Simulation summary

unpassivated germanium (100) in the p(2×2) tilted-dimer structure, Al atom (in AlCl2; bonded to 2 Cl, and to 2 Ge of the surface) of the adsorbed product of the step AlCl3 → AlCl2* + Cl*, at a coverage of 0.78/nm² by r²SCAN+rVV10 (remark: the product may have lower forms) => shortest Al–Cl bond length 2.10 Å, maximum Al–Cl bond length 2.14 Å, min. Al-Ge bond length (to surface) 2.57 Å, d_max(Al–Ge) to the surface 2.61 Å, height relative to the topmost heavy atom of the surface before adsorption 1.4 Å